Computed values

formula & symmetry & system & functional & result \\
\hline
Ta$_2$AlC & P6$_3$/mmc, no. 194 & vanadium diffusion via vacancies, Al-site substitutional–vacancy pair, vacancy also on the Al site & PBEsol on r2SCAN geometries & magnetic moment of V (in the lowest state) 0 μB \\
WN & Pm-3m & V migration by the interstitial mechanism & PBEsol on r2SCAN geometries & magnetic moment of V (in the lowest state) 0 μB \\
MoSi$_2$ & I4/mmm, no. 139 & vanadium at an interstitial site & DFT (r2SCAN) & magnetic moment of V 0 μB; relaxation volume 22.7 Å³; shortest V-Si distance 2.29 Å; shortest V-Mo distance 2.40 Å \\